compound  space group  functional  result
Al2GeTe  P3m1  r2SCAN  density 3.76 g cm⁻³; cohesive energy 3.43 eV/atom; N(EF) 0.376 per eV per atom
Ti10Ge3Si3  P-62m  r2SCAN  density 5.17 g cm⁻³; energy above the lowest-energy combination of other phases 2 meV atom⁻¹; cohesive energy 5.30 eV/atom; N(EF) 0.51 per eV per atom
Cs2Ge4O9  P63/m  r2SCAN  density 5.15 g cm⁻³; energy above the lowest-energy combination of other phases -6 meV atom⁻¹; cohesive energy 4.69 eV/atom
LiCuSi2B12  P-1  r2SCAN  density 3.00 g cm⁻³; energy above the lowest-energy combination of other phases 29 meV atom⁻¹; cohesive energy 5.67 eV/atom
Dy3Os  Pnma  r2SCAN  density 10.71 g cm⁻³; N(EF) 0.60 per eV per atom
Sr3Rh2O9  R-3c  r2SCAN  density 5.70 g cm⁻³; energy above the lowest-energy combination of other phases 17 meV atom⁻¹; cohesive energy 4.75 eV/atom
SrHf20Se12  R-3m  r2SCAN  density 11.00 g cm⁻³; energy above the lowest-energy combination of other phases 61 meV atom⁻¹; cohesive energy 5.84 eV/atom; N(EF) 0.31 per eV per atom
RbKTi4W10Bi2  P4mm  r2SCAN+rVV10  density 11.25 g cm⁻³; energy above the lowest-energy combination of other phases 88 meV atom⁻¹; cohesive energy 6.23 eV/atom; N(EF) 0.60 per eV per atom
RbAg7Al7MoF32  P1  r2SCAN  density 4.82 g cm⁻³; energy above the lowest-energy combination of other phases 64 meV atom⁻¹; cohesive energy 4.60 eV/atom
Be2GaGe2N5  P21  r2SCAN  density 5.23 g cm⁻³; energy above the lowest-energy combination of other phases 18 meV atom⁻¹; cohesive energy 4.94 eV/atom
CaLaGa3O7  Cmm2  r2SCAN  density 4.98 g cm⁻³; energy above the lowest-energy combination of other phases 3 meV atom⁻¹; cohesive energy 5.51 eV/atom
Sr39LaCu15CdO64  C2  r2SCAN  density 5.48 g cm⁻³; energy above the lowest-energy combination of other phases 45 meV atom⁻¹; cohesive energy 4.91 eV/atom